First-principles data

## rock-salt CdS (Fm-3m), -4.5% biaxial strain in the (110) plane
HLE17 results
calculated smallest direct gap: 2.117 eV
experimental value: unstrained CdS (P63mc): band gap 2.4 eV (295 K)